| formula | space group | system | functional | remark | result | lab value |
|---|---|---|---|---|---|---|
| anatase (TiO2) | - | - | HSE06 | - | theoretical band gap Eg 3.62 eV | band gap = 3.2 eV (anatase, bulk) |
| hexagonal Sm3Sc3IrPd2 | P-62m, No. 189 | hydrogen interstitial (H(i)) | r²SCAN | 4f moments left out | single-atom hydrogen binding energy in the host 0.69 eV; volume occupied by a single inserted H atom 2.5 Å³; ΔM_tot of the cell on adding one H atom 0.00 μ_B | - |
| rhombohedral CaNi3 | R-3m, No. 166 | (0001) surface plane | PET-MAD (on structures that it relaxed, not DFT) | - | N2 dissociation barrier starting from the gas-phase molecule, with energies and relaxed structures from a machine-learned interatomic potential 0.00 eV; dissociation barrier of adsorbed N2 (MLIP, on MLIP-relaxed structures) 1.15 eV | - |
| CaW2Al4 | I4/mmm | (112) surface | r²SCAN | - | vacuum work function 3.91 eV | - |
| aluminum on (110)-oriented GaAs capped with 3 atomic layers of silicon | - | - | r2SCAN | - | n-type barrier height φBn 1.28 eV | - |
| BAs, doped with 10^18.6 cm⁻³ Be, grown at 900 °C with anion share 0.4 | - | - | HSE (25% exact exchange, 33% in cubic BN) defect energies in mass action | an upper limit | log10 of the number of compensating elementary charges per cm³ 12 | - |
| Ti4Re2Hg | P4/nmm | - | HSE06 | - | theoretical band gap Eg 0.00 eV | - |
| Li–O in Al3Ga33N36 | - | - | HSE06 level and multiphonon plus radiative capture, with detailed balance | - | temperature position of the DLTS peak 432 K | - |